DFT results

| Crystal | Space group | Case | Theory | Remark | Result |
|---|---|---|---|---|---|
| alpha-Al2O3 | R-3c | interstitial O next to interstitial O, charge +2, C1 symmetry, atom: the defect's O with the longer distance to its nearest O, with 1 O and 2 Al as neighbours | DFT (r2SCAN) | - | highest single-atom vibrational wavenumber with all other atoms frozen 832 cm^-1; single-atom vibrational frequency along the axis of intermediate stiffness with all other atoms frozen 699 cm^-1; ν̃_E (softest axis, all other atoms fixed) 375 cm^-1 |
| otherwise H-terminated Si(110) | - | reaction Si3H8(g) → Si2H5* + SiH3* (dissociative adsorption) at two top atoms that face each other across a trough (bare Si and bare Si), 1.25 nm² surface cell | transition-state theory on r2SCAN+rVV10 | this method missed its lab check on barriers | log₁₀ of the first-order rate constant for reaction from the adsorbed state, in s⁻¹, at 400 °C 9.8; log₁₀ of the first-order rate constant for reaction from the adsorbed state, in s⁻¹, at 600 °C 10.5; log₁₀ of the first-order rate constant for reaction from the adsorbed state, in s⁻¹, at 800 °C 11.0; log₁₀ of the first-order rate constant for reaction from the adsorbed state, in s⁻¹, at 1000 °C 11.3 |
| Pt diffusion along the coincidence interface of Ir(111) with Ti-terminated TiN(111) | - | matched at 16:13 surface cells, rotated by 13.9°, TiN strained by 0.8% and 0.8% | DFT-PBEsol | the same calculation in r2SCAN missed its lab check; an idealized interface; metastable, as the host can rebuild around the defect | energy difference between the substitutional Pt–vacancy pair on Ir sites and the most stable state of Pt there 1.34 eV |
| polar orthorhombic Hf<sub>0.5</sub>Zr<sub>0.5</sub>O<sub>2</sub>(111) thin film (space group Pca2_1) with iridium (111) top and bottom electrodes shorted together | - | 6 cation planes thick, ordered alloy, fcc Ir strained to fit the film, abrupt single-domain model, polarization counted from cubic fluorite, with 1 O removed for each outermost cation at its top interface, polarized toward the top interface | r2SCAN+rVV10 | not checked against measurements | out-of-plane electric field E<sub>film</sub> (negative if opposed to the polarization P) -4.4 MV/cm |
| GaN | - | In–Sc complex (In<sub>Ga</sub>–Sc<sub>Ga</sub>), charge 0, atom: Sc with 4 N at 2.05 to 2.07 Å, part of the defect | r2SCAN ΔSCF | such values missed their lab check, which had only other elements | ΔE<sub>B</sub>(Sc 2p) relative to Sc_Ga (q = 0) -0.06 eV; initial-state contribution to the Sc 2p core-level shift relative to substitutional Sc on the Ga site in charge state 0 -0.06 eV; final-state component of the Sc 2p CLS (vs. Sc_Ga with q = 0) 0.00 eV |
| AlN | - | Sr atom occupying an Al lattice site (Sr<sub>Al</sub>), M<sub>tot</sub> = 2 μ_B at q = +1, M<sub>tot</sub> = 1 μ_B at q = 0 | DD-r2SCAN | - | mass-weighted displacement ΔQ between charge states +1 and 0 1.95 amu^½ Å; maximum displacement of any atom between the q = +1 and q = 0 geometries 0.15 Å |
| bare Ta(110) slab | - | surface Ta atom (bonded to H and 10 Ta, and to N of the adsorbate; 0.1 Å above the adsorbate-free surface's top heavy atom) beside the adsorbed product of the step N2H4 → NHNH2* + H* (N2H4 dissociates at a bond to H), surface coverage 0.81 nm⁻² | r2SCAN on r2SCAN+rVV10 geometries | the product may have lower forms | Bader atomic charge q(Ta) in the electronic ground state 0.43 e; Bader charge on Ta in the core-hole state, including the charge of the hole -0.28 e |
| amorphous ternary oxide containing indium and gallium in a mole ratio of 3 to 1 | - | In atom (neighbours O at 2.12, 2.19, 2.21, 2.22 and 2.41 Å; H at 1.85 Å; nearest metal In at 3.03 Å; 1.85 Å from the defect) at an O vacancy holding one H (charge -1; as H on metal; the missing O was bonded to 3 In and 1 Ga; nearest metals In at 2.1 Å, In at 2.2 Å, Ga at 2.5 Å, In at 2.7 Å and In at 3.6 Å) | HSE06 on r2SCAN geometries | such values missed their lab check, which had only other elements; a learned potential made the glass; it may ionize in a larger cell; metals trap two of the electrons, and in HSE06 such forms are almost never as stable as charge +1 | C_Q(¹¹⁵In) -80 MHz; asymmetry parameter of the nuclear quadrupole interaction 0.60 |
| clean (110) surface of GaSb | - | reaction Te (adatom) + Sb (top layer) → Te (top layer) + Sb (adatom) (an adatom's exchange into the top layer), 1.58 nm² surface cell | transition-state theory on HSE06-D3(BJ)//r2SCAN+rVV10 | not checked against measurements | log10(k/s⁻¹) at 400 °C 7.7; log10(k/s⁻¹) at 550 °C 8.7; log10(k/s⁻¹) at 700 °C 9.3 |
| rutile SnO<sub>2</sub> | P4<sub>2</sub>/mnm | Al–In complex (Al<sub>Sn</sub>–In<sub>Sn</sub>), charge -1, spin 1/2, about Cs symmetry, nucleus: Sn with 6 O at 2.05 to 2.07 Å, 4.83 Å from the atom with the most spin | hybrid DFT (HSE06) | - | Voronoi spin population of the atom 0.000 electrons |
| reaction Al(CH3)3* → Al(CH3)2* + CH3* on Al-terminated γ-TiAl(110) precovered with 4.4 N(CH3)2 per nm² | - | surface cell area 1.37 nm² | harmonic transition-state theory on r2SCAN+rVV10//rev-vdW-DF2 | the same calculation in rev-vdW-DF2 missed its lab check on clean surfaces' barriers; the layer rearranges into a higher form than its reference, and a lower one may exist; the saddle has no imaginary mode on a rigid slab; the slab's lower magnetic state isn't used | base-10 logarithm of the per-site reverse rate constant in s⁻¹ at 300 °C and unit coverages -0.3 |
| ScAl | Pm-3m | free-standing (100) nanofilm (thickness 0.51 nm), 3 atomic planes, top and bottom surfaces terminated by aluminum | RPBE on rescaled r2SCAN geometries | - | density of states at the Fermi level 0.784 states/(eV atom) |
| NiSi | Pnma | gallium–oxygen pair, where gallium replaces silicon and oxygen is displaced from the center of a vacant nickel site,, MnP-type, 96-site supercell, pair separation 4.47 Å, lattice-site separation 3.75 Å, no common host neighbors, O coordinated by 3 Si | RPBE on rescaled r2SCAN geometries | not checked against measurements; may include binding to the vacancy beside O | binding energy (positive for attraction) 0.023 eV |
| Si0.5Ge0.5(100), with OH on each dimer's Si and H on its Ge, on alternate sides of the row | - | C atom (in C11H24N3Zr; bonded to H, 2 C and Zr; one of 5 alike) of reacted ZrCp(NMe2)3 (turned into C11H24N3Zr (with H from the slab, on O)), coverage 0.82 per nm² | r2SCAN on r2SCAN+rVV10 geometries | one random arrangement of the alloy; other products may be lower | Bader atomic charge q(C) in the electronic ground state -0.08 e; Bader charge on C in the core-hole state, including the charge of the hole -1.26 e; ΔN<sub>Bader</sub> of the adsorbate (core-hole state minus ground state, overestimates charge transfer) 0.12; range (max − min) of C 1s shifts over like atoms in the initial-state approximation 0.05 eV |
| diffusion of the pair of substitutional Cu and a vacancy on Si sites in bulk tetragonal WSi2 | - | - | RPBE | the same calculation in r2SCAN missed its lab check | migration barrier E<sub>m</sub> 0.55 eV |
| an extra W atom in porous organosilicate glass (SiCOH) with two methyl groups to three Si | - | mean over cells' lowest sites | DFT (r2SCAN) | not checked against measurements; the glass is a bond-switching model | (+1/+2) CTL above the VBM 1.29 eV; (0/+1) CTL above the VBM 2.59 eV |
| N on O's site with added H near the interface of amorphous SiO<sub>2</sub> on amorphous InGaZnO<sub>4</sub> (model 2) | - | in the amorphous InGaZnO<sub>4</sub>, 1.5 Å away from interface 1 | HISS | one site in one model; shallow levels aren't counted; the passivant doesn't stay bonded at the defect; a nearby site is lower; a lower state of another sort isn't counted; includes a wider rearrangement of the stack; a more oxidized form may be more stable; its depth differs with its charge | stable charge state at the a-InGaZnO<sub>4</sub> VBM 6 e |
| W-site Zn in amorphous W<sub>50</sub>Si<sub>20</sub>N<sub>30</sub> | - | sample mean, one value per site | DFT (r2SCAN) | not checked against measurements; a learned potential made the glass; some hops differ from the host atom's; only 2 sites gave a value; sites were chosen for an easy hop of the host's atom | E<sub>bind</sub> to an adjacent W vacancy (> 0 for attraction) 0.27 eV; relative activation energy for vacancy hopping vs W (barrier difference less binding) -1.80 eV |
| GaAs (F-43m) with Hg on 6.25% of the Ga sites (1.4×10²¹ cm⁻³) | - | periodic array of neutral dopants, at the undoped r2SCAN lattice, no spin-orbit coupling | LAK on r2SCAN geometries | the same calculation in HSE06 missed its lab check | optical band gap widening of the undoped host with the same number of holes in the rigid-band model 0.627 eV; optical hole mass with E<sub>F</sub> shifted rigidly in the undoped host bands to give the same hole count 0.453 m_0; unscreened ħω_p (undoped host, rigid bands, same hole concentration) 2.05 eV |
| freestanding ZrO<sub>2</sub> membrane with (001) faces and 6 cation layers, derived from the polar oIII polymorph (Pca2_1) | - | polar along c, 1×2 in-plane supercell, 2 ion pairs adsorbed (OH⁻ on the positive side, H⁺ on the negative side), 2 substitutional scandium on zirconium sites and 1 oxygen vacancy per 53 Å² supercell, dopants in the cation plane nearest the negative polar surface | r2SCAN+rVV10 | this method missed its lab check; the doped film is only metastable with the dopants in the middle; includes a lasting rearrangement of the host with the dopants in the middle; includes a rearrangement of a face with the dopants in the middle | dopant segregation energy referenced to the mid-film site, negative when segregation is favored -0.389 eV per Sc |
| bare (0001)-oriented β-Si<sub>3</sub>N<sub>4</sub> surface | - | N atom (bonded to 2 C and Zr) of intact adsorbed Zr(NMe2)4, surface coverage 0.67 nm⁻² | r2SCAN on r2SCAN+rVV10 geometries | the surface is metastable, as it has a lower form; partly dissociated, with a bond stretched by over 18% | Bader atomic charge q(N) in the electronic ground state -1.25 e; Bader charge on N in the core-hole state, including the charge of the hole -1.19 e; ΔN<sub>Bader</sub> of the adsorbate (core-hole state minus ground state, overestimates charge transfer) 0.28 |
| layer of SiO<sub>2</sub> on top of Si<sub>3</sub>N<sub>4</sub> | - | added Al atom (bonded to 4 N at 1.77 to 2.05 Å; 1.4 Å into the amorphous Si3N4 from the interface) at a Si dangling bond (backed by three N) with Al in place of the Si (charge +2; 1.4 Å into the amorphous Si3N4 from the interface) in a stack | hybrid DFT (HSE06) | one small model of the interface; atoms move off their sites | ground-state Al partial charge from intrinsic atomic orbitals 1.17 e |
| adsorbate-free Pt(111) surface | - | ordered monolayer of the phosphonic acid C8H19O3P (R-PO(OH)2 → RPO3* + H2, R = octyl), 1-molecule cell, 3.75 molecules/nm² | rev-vdW-DF2 | this kind of calculation missed its lab check; such changes were mostly too negative | WF shift vs. uncoated substrate -1.44 eV |
| the transition state of the gas-phase ligand exchange WHBr4 + SiH4 → WH2Br3 + SiH3Br | - | doublet path | ωB97X-V | - | imaginary frequency magnitude 201 cm^-1; internuclear distance R(W–Si) of the additional bond between the two reactant fragments 3.13 Å; W-Si Mayer bond order (extra bond between the reactants) 0.23; sum of Hirshfeld atomic charges Σq over the fragment from reactant 1 -0.05 e; summed atomic spin populations Σρ_spin of the reactant 1 fragment 0.99 |